## Ru segregated at the Σ3 (112)[11̄0] symmetric tilt grain boundary in fcc Rh, 0.71 nm² per solute atom
RPBE results
remark: the same calculation in r2SCAN missed its lab check
E_seg,min (from a bulk Rh substitutional site, negative if bound): -0.02 eV

## P at the Rh(111)/3C-SiC(111) coincidence interface with Si-terminated SiC, lowest-energy interstitial site, 1 solute per 0.75 nm², 4:3 surface-cell coincidence, twist 30°, SiC strain 0.7% and 0.7%
r2SCAN results
remark: not checked against measurements; an idealized interface, with no sites tried inside the SiC
solute segregation energy, referenced to a substitutional site in bulk Rh (negative values favour segregation): 0.17 eV